Calculations on ordered Sr0.5Ca0.5Pb3 [P4/mmm, No. 123] with GGA-PBEsol (remark: doubtful: it includes the strain energy of another functional's geometry) yield an excess enthalpy over a mechanical mixture of Pm-3m SrPb3 and Pm-3m CaPb3 of 0.4 meV atom⁻¹.